DFT results

## Mg4BrClI6 (space group #8)
CAM-B3LYP results
remark: doubtful: it includes the strain energy of another functional's geometry
enthalpy of mixing ΔH_mix from the Pm end members Mg2BrI3 and Mg2ClI3: -0.063 meV atom⁻¹